Computed values

We ran TASK on an O vacancy with 2 N in place of 2 O beside it near the interface of amorphous SiO2 on amorphous InGaZnO4 (model 2) (0.5 Å into the amorphous InGaZnO4 from interface 2) (remark: one site in one model; the glass itself may hold the carrier; the defect moves or rebonds away from this site; includes a wider rearrangement of the stack; an unsure charge correction; the same calculation in HSE06 missed its lab check) and found that its E(+4/+2) − E_V, with E_V of amorphous InGaZnO4 is 0.87 eV and its E(+2/0) − E_V, with E_V of amorphous InGaZnO4 is 0.82 eV. When BN (F-43m) (in shear on (111) along [1-10], other stresses relaxed) is calculated with DFT-PBEsol (remark: not checked against measurements; the crystal gives way abruptly), the critical engineering shear strain at the stress peak is 31.5 %. We ran ωB97M-V//ωB97X-D3(BJ) on gaseous Ru(allyl)Br (name: (allyl)bromoruthenium) (remark: a ground state's spin is unsure) and found that its E(cation, optimized) − E(cation, neutral geometry) is -0.34 eV. When B-doped wurtzite GaN with B on 4.17% of cation sites ((0001) film at -2% biaxial strain, one quasi-random Ga46B2N48 cell, lowest unconstrained path found for polarization reversal in 48 formula units) is calculated with DFT-r2SCAN (remark: not checked against measurements), the energy barrier to polarisation reversal, ΔE_b is 118.8 meV per formula unit. We ran r2SCAN on r2SCAN+rVV10 geometries on the reaction P=O + NH3 → P(NH2)-OH of one molecule with one P=O bond in phosphosilicate glass (PSG) with P:Si = 1:8 (Si32P4O74 model) (at one 1.46 Å bond picked as typical, with the attacked P bonded to O at 1.46, O at 1.55, O at 1.57 and O at 1.58 Å, and the double bond's O to 1 P) (remark: barely checked against measurements; the glass is a bond-switching model; other bonds change too; probably about 0.2 eV too low, to judge by coupled cluster on molecules; includes the molecule's move from another atom, where it may react more easily) and found that its activation energy relative to the molecule's lowest-energy state next to the bond is 1.66 eV. When the gas-phase dissociative ionization e⁻ + AlMe2(OH) → AlMe(OH)⁺ + CH3 + 2 e⁻ is calculated with CCSD(T)//ωB97X-D3(BJ) (remark: not checked against measurements), the thermochemical reaction threshold ΔE(0 K) is 10.12 eV. We ran r2SCAN on r2SCAN+rVV10 geometries on a Hf atom (in Cl2HHfO; bonded to O and 2 Cl, and to 3 O of the surface) of the adsorbed product of the step O-HfCl3* + H2O → O-HfCl2(OH)* + HCl (earlier: HfCl4 binds at O-H and loses Cl as HCl) on hydroxyl-covered monoclinic HfO2(-111) with OH densities of 2.3 nm⁻² (terminal) and 2.3 nm⁻² (bridging) (coverage 0.76 per nm²) (remark: the product may have lower forms) and found that its ground-state Bader charge of Hf is 2.54 e, its Hf Bader charge (core-hole state, incl. hole charge) is 2.64 e and its gain in QTAIM electron population of the adsorbate due to the core hole (exaggerates the charge transfer) is 0.48. We ran r2SCAN ΔSCF on r2SCAN+rVV10 geometries on a C atom (in a molecule with no bond to the surface; bonded to 3 H and N; one of 3 alike) of intact adsorbed NMe3 on amorphous SiO2 surface at a coverage of 4.1 OH per nm² (coverage 0.69 per nm²) (remark: its lab check passed, but had no case like this; one small patch, and a learned potential made the glass; the surface is metastable, as it has a lower form; at best metastable, as a reacted form is lower) and found that its C 1s core-electron binding energy (CEBE) from the adsorbate-free substrate's vacuum level on a scale anchored to one measured line is 291.85 eV. When a single Rh adatom at an A step (with a square microfacet) of Rh(111) is calculated with transition-state theory on PBEsol (remark: the same calculation in r2SCAN+rVV10 missed its lab check on barriers), the Γ_hop per path for step descent at 25 °C is 0.37 s⁻¹, the Γ_hop per path for step descent at 100 °C is 140 s⁻¹, the Γ_hop per path for step descent at 250 °C is 120000 s⁻¹ and the Γ_hop per path for step descent at 400 °C is 4.9e+06 s⁻¹. We ran r2SCAN+rVV10 on polar orthorhombic (Pca21) Hf0.5Zr0.5O2 with Ce on 12.5% of the cation sites ((111) film at -2% biaxial strain, one quasi-random Hf14Zr14Ce4O64 cell, single domain, axis 1 the long one and 3 along the polarization as counted from fluorite) and found that its clamped-ion e33 is 0.65 C/m2, its internal-strain contribution to the piezoelectric constant e33 is -2.68 C/m2 and its clamped-ion elastic stiffness C33 is 448 GPa. When an O atom (bonded to 2 In and 2 Zn; 3.43 Å from the defect) at interstitial H (charge +1; as a hydroxyl; nearest metals Zn at 2.4 Å, In at 2.6 Å, In at 2.7 Å, Ga at 2.9 Å and In at 3.4 Å) in low-density a-InGaZnO4 (ρ = 5.53 g/cm³) is calculated with DFT-r2SCAN (remark: such values missed their lab check; a learned potential made the glass; includes a lasting rearrangement of the glass), the C_Q(¹⁷O) is -1.42 MHz and the asymmetry parameter η of the electric field gradient tensor is 0.48. We ran DFT-r2SCAN on the 14 Zn atoms in amorphous In-Ga-Zn oxide (In:Ga:Zn = 3:1:1) (defect-free, quenched sample 3) (remark: not checked against measurements; a learned potential made the glass) and found that its σ of the initial-state Zn 1s CLS over atoms is 0.24 eV, its min. Zn 1s ΔE_B (initial state, vs. mean) is -0.44 eV and its most positive initial-state Zn 1s chemical shift from the average binding energy of these zinc atoms is 0.57 eV.